Formula & Space group & Case & Method & Result \\
\hline
Sn2S3Se & P3m1, trigonal & biaxially strained by -2.4% in the (0001) plane & PBEsol+D3 & average electron effective mass 0.31 m₀ \\
GaAl3N4 & P-43m & +1.6% biaxial strain in the (001) plane & DFT-PBEsol & frequency of the lowest Γ-point optical mode (negative values denote imaginary frequencies) 240.9 cm⁻¹; ⟨ε_∞⟩ 4.947; direction-averaged n(0) 2.224; Δn (n_e − n_o) 0.002 \\